Calculated properties

1. C12H12N2O4S2 in C2/c: r2SCAN+rVV10 calculated band gap 2.51 eV
2. copper protactinium sulfide (CuPaS3) in Cmcm: DFT (r2SCAN) calculated band gap 0.23 eV
3. C3 Ge3 Hf2 V4 in C2/c: DFT (r2SCAN) calculated band gap 0.00 eV
4. silver magnesium palladium oxide (Ag4MgPd3O8) in C2/m: DFT (r2SCAN) calculated band gap 0.00 eV
5. Ho3CuSiS7 in P63: hybrid DFT (HSE06) (remark: 4f levels left out) calculated band gap 2.77 eV
6. promethium osmium oxide (Pm3Os2O10) in C2/m: hybrid DFT (HSE06) (remark: 4f levels left out) calculated band gap 0.00 eV
7. AcPtGeO6 in P312: DFT (r2SCAN) calculated band gap 0.00 eV
8. YScRhIr in F-43m: DFT (r2SCAN) calculated band gap 0.00 eV
9. rubidium sodium manganese chloride (RbNaMnCl4) in P21/m: hybrid DFT (HSE06) calculated band gap 5.25 eV
10. barium gold arsenide (Ba3Au3As2) in Cmcm: r2SCAN+rVV10 calculated band gap 0.00 eV
11. mercury bismuth arsenide (HgBiAs) in R3m: hybrid DFT (HSE06) calculated band gap 0.00 eV
12. copper tantalum sulfide (CuTaS2) in P63/mmc: DFT (r2SCAN) calculated band gap 0.00 eV